Calculated properties

## monoclinic ZrO2 (space group P21/c), Ir on Zr's site, net spin 3 μB at charge +2 and 2 μB at charge +1
HSE results
remark: the spin is unsure; the carrier changes its orbital on the way; the host also self-traps holes; such barriers missed their lab check, and real ones can be far lower
classical barrier to hole trapping by the defect in charge state +1, from configuration-coordinate curves: 0.03 eV
Marcus activation energy for hole capture by the defect in charge state +1: 0.02 eV

## (111)-oriented Si with 100% of its top-layer atoms carrying one OH apiece, etch step (*Si)3Si(OH) + HF(g) + HF(g) → (*Si)3SiF + HF(g) + H2O(g) (HF replacing OH, with a second HF as the proton's relay), in-plane cell area of 1.15 nm²
HSE06-D3(BJ)//r2SCAN+rVV10 results
remark: r2SCAN+rVV10 missed its lab check on barriers; a higher saddle may lie on the way
barrier height ΔE‡ above the adsorbed pre-reaction complex: 1.15 eV
E(TS) − E(separated reactants): -0.37 eV
Ea,rev (from adsorbed products): 1.19 eV
overall activation barrier including desorption (largest uphill energy difference from any state to a later one): 1.30 eV

## clean (111) facet of bixbyite-structured In₂O₃, C atom (bonded to 3 H and N; one of 2 alike) of intact adsorbed SiMe3(NMe2), θ = 0.56 nm⁻²
r2SCAN ΔSCF on r2SCAN+rVV10 geometries results
remark: its lab check passed, but had no case like this
C 1s binding energy (referenced to the vacuum level of the adsorbate-free surface, calibrated to one measured line): 291.44 eV

## bare (111)-oriented silver surface, surface Ag atom (bonded to H and 9 Ag; 0.1 Å above the adsorbate-free surface's top heavy atom; one of 3 alike) beside the adsorbed product of the step H2O → OH* + H* (H2O dissociates at a bond to H), θ = 0.87 nm⁻²
r2SCAN ΔSCF on r2SCAN+rVV10 geometries results
remark: the product may have lower forms
binding energy of the Ag 3d5/2 photoemission line (zero at the Fermi level, calibrated using one measured line): 368.23 eV
silver 3d5/2 core-electron binding energy shift (ΔCEBE) from the same level in the substrate: -0.08 eV
ΔBE_initial(Ag 3d5/2) vs. substrate peak: -0.11 eV
relaxation contribution to the Ag 3d5/2 chemical shift with respect to the substrate peak: 0.03 eV

## a-Ga-Zn-O (cation ratio Ga:Zn = 5:1), O atom (bonded to 3 Ga; 2.81 Å from the defect) at an O vacancy (charge +2; the missing O was bonded to 3 Ga; nearest metals Ga at 1.7 Å, Ga at 2.4 Å, Ga at 2.7 Å, Ga at 2.9 Å and Ga at 3.2 Å)
r²SCAN results
remark: such values missed their lab check; a learned potential made the glass
¹⁷O C_Q: 5.24 MHz
asymmetry parameter η of the electric field gradient tensor: 0.53

## NbP (space group I41md), free-standing 1.09 nm thick (112) film, 10 atomic layers, unlike faces with the top one Nb-terminated, with 3.4 H atoms/nm² adsorbed in an ordered layer on the top face
PBEsol on rescaled r2SCAN geometries results
remark: functionals differ widely on its moments
maximum atomic magnetic moment: 0.00 Bohr magnetons

## amorphous 1:4:1 indium-gallium-zinc oxide, O atom (bonded to 1 In and 2 Ga; 3.70 Å from the defect) at interstitial H (charge -1; as H on metal; nearest metals Ga at 1.7 Å, Ga at 1.8 Å, Ga at 2.7 Å, Ga at 2.9 Å and Zn at 3.2 Å)
r²SCAN results
remark: not checked against measurements; a learned potential made the glass; usually not the lowest form at this charge; without the cell's charged background, about 0.2 eV higher per unit of positive charge; with the core hole its sign may differ
initial-state O 1s core-level shift (CLS) from the mean O binding energy in the defect-free film: -0.01 eV
ΔEB(O 1s, initial state) with respect to the same site in the defect-free cell: -0.09 eV

## zinc-blende SiGe, Ag dopant on a Si site (Ag(Si)), an ordered alloy, charge -2, spin 1/2, about C1 symmetry, nucleus: Si with 4 Ge at 2.40 Å, 6.04 Å from the atom with the most spin
DD-PBE0 on HSE06 geometries results
remark: the isotropic part lacks core polarization
²⁹Si isotropic hf coupling (Axx + Ayy + Azz)/3: -13.7 MHz
²⁹Si dipolar hyperfine coupling T (A∥ = a_iso + 2T): -2.26 MHz

## (0001)-oriented wurtzite AlN between short-circuited titanium-terminated TiN(111) electrodes, 8 cation planes thick, rock-salt TiN strained to fit the film, abrupt single-domain model, with 1/3 N removed for each outermost cation at its top interface, polarized away from the top interface
r2SCAN+rVV10 results
remark: not checked against measurements; includes any change in the interface's reconstruction
energy change from the stoichiometric interface (relative to N2 at 0 K, uncorrected): 4.12 eV per N removed

## cubic GaP, O dopant on a P site next to a Ga monovacancy (O(P)–V(Ga)), charge -2, C3v symmetry, local vibrational mode: the highest of 2, 2-fold degenerate
RPBE at r2SCAN's lattice results
remark: the cell may be too small
harmonic frequency calculated in the 64-atom host supercell with one k-point: 426 cm-1

## regular O atom near the interface of Al2O3 on cation-terminated In0.5Ga0.5As(001), 0.8 Å into the amorphous Al2O3 from interface 2, the lower cation-terminated (001) face of In0.5Ga0.5As against Al2O3, total charge +1, reaction: H in a bond of the channel → H on the interface's O
r2SCAN + transition-state theory with a kT/h prefactor results
remark: one path at one site in one model; the bonds that change differ from those named; not checked against measurements
order of magnitude, log10(k/s⁻¹), of the forward rate with zero-point vibrational energy correction at 125 °C: 2.4
order of magnitude, log10(k/s⁻¹), of the forward rate with zero-point vibrational energy correction at 400 °C: 6.9

## Ca and Sn co-doped wurtzite AlN (25% and 25% of cation sites, respectively), zero stress, single Al₂₄Ca₁₂Sn₁₂N₄₈ SQS, monodomain state
r2SCAN+rVV10 results
piezoelectric tensor component e33 at fixed internal coordinates: -0.46 C m⁻²
e33, ionic part: 2.09 C m⁻²
unrelaxed-ion elastic constant C33: 339 GPa

## diffusion of Mo along the (101̄3)[12̄10] symmetric tilt GB in hcp Ru
r²SCAN results
remark: this method missed its lab check
migration energy of the substitutional molybdenum–ruthenium vacancy complex along [12̄10]: 1.26 eV
migration energy of the substitutional molybdenum–ruthenium vacancy complex along [303̄2̄]: 2.80 eV

## a Si vacancy with added 3 H near the interface of SiO2 on the polar faces of 4H-SiC, 0.7 Å into the 4H-SiC from interface 1, the Si face, (0001), of 4H-SiC against SiO2
HISS results
remark: one site in one model; the defect moves or rebonds away from this site; includes a wider rearrangement of the stack; not checked against measurements
binding energy against dissociation into 3 free H atoms (positive = bound), with charge +1 conserved: 9.30 eV
binding energy against dissociation into 3 free H atoms (positive = bound), with charge 0 conserved: 12.00 eV

## the reaction 8/3 Ti(CH3)Cl3(g) + 8/3 [Al(CH3)2Cl]2(g) → TiAl2(s) + 5/3 TiCl4(g) + 10/3 Al(CH3)Cl2(g) + 10 CH3(g)
rev-vdW-DF2 results
remark: this method missed its lab check, putting depositions too far uphill
reaction energy (electronic): 20.64 eV
ΔG at 200 °C with each gas at 1 bar: 13.03 eV
ΔG at 300 °C with each gas at 1 bar: 11.65 eV
ΔG at 400 °C with each gas at 1 bar: 10.30 eV

## fluorinated alpha-Al₂O₃ (0001) with 15.3 bridge-bonded F/nm², recoil ejection of F from the surface, 1.37 nm² cell at 0 K, topmost F with 2 F-Al bonds to the surface, kick at 50° from the outward normal and a random open azimuth
r2SCAN molecular dynamics results
remark: not checked against measurements; from the kinematics of one elastic head-on hit from behind, so not a sputtering threshold
He ion energy at which the maximum energy transfer equals the threshold recoil energy: 22.9 eV
Ne ion energy at which the maximum energy transfer equals the threshold recoil energy: 13.2 eV
Ar ion energy at which the maximum energy transfer equals the threshold recoil energy: 15.1 eV
Kr ion energy at which the maximum energy transfer equals the threshold recoil energy: 21.9 eV
Xe ion energy at which the maximum energy transfer equals the threshold recoil energy: 29.8 eV
knock-on threshold (incident electron energy): 104 keV

## α-quartz SiO₂ (space group No. 154), Ge dopant on a Si site next to a Sn dopant on a Si site (Ge(Si)–Sn(Si)), charge -1, spin 1/2, about C1 symmetry, nucleus: Ge with 4 O at 1.71 to 1.75 Å, part of the defect, 3.0 Å from the atom with the most spin
DD-PBE0 on HSE06 geometries results
remark: a lower, rearranged state exists
germanium-73 quadrupole coupling constant (QCC): 41.5 MHz
net spin within the atom's Voronoi cell: 0.013 electrons

## aqueous-phase Si–Si bond scission in the SiHF₂-SiH₃ cluster model of Si through acid hydrolysis by H₃O⁺, 3 additional explicit water molecules, 1 M etchant, associative mechanism
PBE0-D3(BJ)/SMD//B3LYP-D4 results
remark: this method missed its lab check; the change with temperature is unreliable; probably too high, as the hydronium must stay beside the bond
log10 of the Eyring rate constant per bond (s⁻¹) at 80 °C and 1 M etchant: -10.6
log10 of the Eyring rate constant per bond (s⁻¹) at 160 °C and 1 M etchant: -8.2

## gaseous GaHCl2, name: dichlorohydridogallium
binary-encounter-Bethe (BEB) theory on G0W0 levels//ωB97X-D3(BJ) results
remark: not checked against measurements
electron-impact ionization rate constant (Maxwellian EEDF, Te = 2 eV): 1.7e-16 m³/s
electron-impact ionization rate constant (Maxwellian EEDF, Te = 3 eV): 1.7e-15 m³/s
electron-impact ionization rate constant (Maxwellian EEDF, Te = 5 eV): 1.3e-14 m³/s
electron-impact ionization rate constant (Maxwellian EEDF, Te = 10 eV): 6.9e-14 m³/s

## aqueous etch step in which water breaks the Si-H bond of Si(SiH₃)(OH)₂-H (cluster model for silicon) with the aid of H₃PO₄, 3 additional explicit water molecules, 1 M etchant, associative mechanism
PBE0-D3(BJ)/SMD//B3LYP-D4 results
remark: this method missed its lab check; in ωB97M-V/SMD it lies below a neighboring minimum, so is no barrier from that side
ΔG at 25 °C from the separated reactants to the first transition state (Si–O bond formation with hydrogen transfer): 77.1 kJ/mol

## HfSiO₄ (space group No. 141), Y dopant on a Hf site next to the H interstitial (Y(Hf)–Hᵢ), charge +1, spin 1/2, about C1 symmetry, nucleus: O with 1 Si at 1.60 Å, 1 Hf at 2.17 Å and 1 Y at 2.33 Å, 2.55 Å from the atom with the most spin
PBEsol on HSE06 geometries results
¹⁷O isotropic hyperfine coupling constant: -0.99 MHz
¹⁷O dipolar hyperfine coupling T (A∥ = a_iso + 2T): -7.24 MHz
¹⁷O NQCC: -2.91 MHz
net spin within the atom's Voronoi cell: 0.045 electrons

## N occupying a lattice site of Si with additional H near the interface between a film of Si₃N₄ and its Si(001) substrate, 4.3 Å from interface 1 on the Si side
TASK results
remark: one site in one model; a metastable level in HSE06; the same calculation in HSE06 missed its lab check
(+2/+1) charge transition level above the Si VBM: 0.19 eV

## rutile GeO₂ (space group No. 136), Y dopant on a Ge site (Y(Ge)), μ_tot(q = +1) = 2 μB, μ_tot(q = 0) = 1 μB
HISS results
remark: this method missed its lab check
donor level (+/0) above Ev: 0.73 eV
donor level (+/0) below Ec: 4.31 eV

## bare (110)-oriented niobium surface, ordered monolayer of the carboxylic acid C13H26O2 (R-COOH → RCOO* + ½ H2, R = dodecyl), Γ = 4.34 molecules nm⁻², 1/cell
rev-vdW-DF2 results
remark: this kind of calculation missed its lab check; such changes were mostly too negative; a carboxylate has bent over, and binds through its carbon too
overlayer-induced change in work function ΔW: -1.23 eV

## TiN(001)/a-ZrO₂/TiN(001) stack with 5.2 excess O nm⁻² and an interstitial H, in the electrode, 2.7 Å from interface 1, 8.6×10¹³ cm⁻²
LAK results
remark: one site in one model
Bader charge of the H atom: 0.14 e

## the aqueous cleavage of the Si-N bond of Si(NHSiH3)(NH2)2-NHSiH3 (a cluster model of silicon nitride) by H2PO4⁻, 3 further explicit waters, etchant at 1 mol/L, associative path
ωB97M-V/SMD//B3LYP-D4 results
remark: this method missed its lab check
G(reactant complex) − G(separated reactants) at 25 °C: 11.2 kJ/mol
Gibbs free energy of the first transition state (Si-O bond formation) relative to the separated reactants at 25 °C: 32.6 kJ/mol
free energy of intermediate 1 (adduct) at 25 °C with respect to the separated reactants: -21.2 kJ/mol
relative Gibbs energy of TS2 (hydrogen transfer, 25 °C, separated reactants as zero): 0.6 kJ/mol
ΔG(separated reactants → adduct Int2) at 25 °C: -0.8 kJ/mol
Int3 adduct free energy vs. free reactants (25 °C): -0.2 kJ/mol

## wurtzite ZnO (space group P63mc), Li on Zn's site next to Li on Zn's site, charge -1, spin 1/2, about C1 symmetry, nucleus: Zn with 4 O at 1.94 to 1.99 Å, 1.99 Å from the atom with the most spin
DD-PBE0 on HSE06 geometries results
remark: the isotropic part lacks core polarization
⁶⁷Zn isotropic hyperfine interaction A_iso: -19.3 MHz
axial hyperfine parameter b(⁶⁷Zn) (where A∥ = a + 2b): 2.29 MHz

## Rh (space group No. 225), Mo randomly substituted for Rh, concentration of 5.8 per 100 host sites
GGA-PBEsol results
atomic RMSD from ideal lattice sites: 0.02 Å
largest principal lattice strain in any cell vs. the perfect crystal at the same volume (±2 points): 0.1 %

## silicon–carbon bond cleavage by H₃PO₄ under aqueous conditions for SiC or SiCO modeled as the cluster Si(OH)₂F-CH₂SiH₃, 3 additional explicit water molecules, 1 M etchant, associative mechanism
ωB97M-V/SMD//B3LYP-D4 results
remark: this method missed its lab check; the change with temperature is unreliable
largest free energy barrier at 80 °C measured from the reactants or any preceding minimum: 177.7 kJ/mol
log10 of the Eyring rate constant per bond (s⁻¹) at 80 °C and 1 M etchant: -13.4
largest free energy barrier at 160 °C measured from the reactants or any preceding minimum: 196.2 kJ/mol
log10 of the Eyring rate constant per bond (s⁻¹) at 160 °C and 1 M etchant: -10.7

## gaseous Ti(C18H15As)2Cl4 (C18H15As has SMILES c1ccc([As](c2ccccc2)c2ccccc2)cc1), from the crystal with space group P-1, 1 formula unit per primitive cell, an ordered model of a disordered crystal
rev-vdW-DF2 results
dipole moment: 0.41 D
lowest ω_harm: 6 cm-1
⟨Ti–Cl⟩: 2.290 Å
⟨Ti–As⟩: 2.744 Å

## bare monoclinic HfO2(-111), surface O atom (bonded to 2 Hf, and to C of the adsorbate; level with the adsorbate-free surface's top heavy atom) beside intact adsorbed CF3COOH, coverage 0.76 per nm²
PBEsol ΔSCF on r2SCAN+rVV10 geometries results
remark: its lab check passed, but had no case like this; at best metastable, as a reacted form is lower; a bond of the surface opens
O 1s binding energy (referenced to the vacuum level of the adsorbate-free surface, calibrated to one measured line): 537.20 eV
oxygen 1s core-electron binding energy shift (ΔCEBE) from the same level in the substrate: 1.55 eV

## Ta (space group No. 229), bound vacancy–argon pair
PBEsol on rescaled r2SCAN geometries results
remark: not checked against measurements
log₁₀ cv for 50% Ar trapping at 100 °C (cv in vacancies per host atom): -63.0
log₁₀ cv for 50% Ar trapping at 400 °C (cv in vacancies per host atom): -35.4
log₁₀ cv for 50% Ar trapping at 800 °C (cv in vacancies per host atom): -22.6